First-principles data

* wurtzite AlN in #186, (B(Al) + Zr(Al)) complex, charge -1, spin 1, about Cs symmetry, nucleus: N with 1 B at 1.45 Å, 2 Al at 1.91 Å and 1 Zr at 2.13 Å, 2.13 Å from the atom with the most spin: HSE06 hybrid DFT (remark: sensitive to the k-mesh) isotropic ¹⁴N hfcc 9.61 MHz, ¹⁴N dipolar HFCC A_dip (A∥ = A_iso + 2A_dip) 1.22 MHz, local spin population from Voronoi analysis 0.080 electrons, N_s↑ − N_s↓ in the atom's PAW sphere 0.006 electrons, site-projected net spin of p character (PAW sphere) 0.017 electrons